DFT results

Compound, Case, Functional, Remark, Energy of the crystal that it was cut from relative to the bulk monoclinic (P21/c) phase [meV per cation]
Pca2_1 HfO2 (001) slab in vacuum (7 cation layers), "polar axis [001], no adsorbates, faces labeled by the initial (as-cut) polarization direction", PBEsol on r2SCAN+rVV10 geometries, not checked against measurements, 60.0